When the reaction Ru(EtCp)2 → C14H17Ru* + H* (by C-H scission, on the surface's metal atoms; Ru(EtCp)2 = bis(ethylcyclopentadienyl)ruthenium) at a full inhibitor layer of (dimethylamino)trimethylsilane (bound by SiMe3(NMe2) → SiC3H9* + C2H6N*; 1.1 per nm²) on (0001)-oriented Ru with a (2×2) superstructure of hcp-bound O (one O per four surface Ru atoms) (1.76 nm² cell) is calculated with r2SCAN+rVV10 (remark: the inhibitors move aside, over an unknown barrier), the Bader charge of the reacting Ru atom at the transition state is 0.31 e, the Bader charge of the reacting C atom at the transition state is -0.34 e and the Bader charge of the reacting H atom at the transition state is 0.05 e.